| formula | system | functional | remark | result |
|---|---|---|---|---|
| gaseous Cu(NEtMe) | name: (ethylmethylamido)copper | binary-encounter-Bethe (BEB) theory on Hartree-Fock orbitals with an ωB97M-V threshold | not checked against measurements; Hartree-Fock's electronic state may differ from DFT's | maximum total electron-impact ionization cross section 13.9 Å²; electron ionization (EI) cross-section peak energy 85 eV |
| gas-phase dissociative ionization e⁻ + As(OEt)2 → As(OEt)⁺ + OEt + 2 e⁻ | - | B2GP-PLYP-D3(BJ)//ωB97X-D3(BJ) | not checked against measurements; a structure keeps a stray imaginary mode | thermochemical threshold at 0 K 10.79 eV |
| free-standing (111) slab of monoclinic (P21/c) HfO2 with 3 cation layers | F substituted for O at 2 F per O, 4 O replaced per 49 Å² on each face | r2SCAN+rVV10 | not checked against measurements | tensile (+) or compressive (−) surface stress along the cell's 7.26 Å axis -0.92 N/m; diagonal component of the surface stress tensor perpendicular to the 7.26 Å lattice vector (tension taken as positive) 0.33 N/m; magnitude of the surface stress fxy (x along the 7.26 Å cell edge) 1.30 N/m |
| bare α-quartz SiO2(0001), closed by siloxane bridges | reaction HfCl4 → HfCl3* + Cl* (dissociative adsorption), 1.44 nm² cell | HSE06-D3(BJ)//r2SCAN+rVV10 | not checked against measurements | pre-reaction adsorption energy, negative when bound -0.56 eV; best-site reaction energy, separated reactants to product (best of the sites found) 2.84 eV |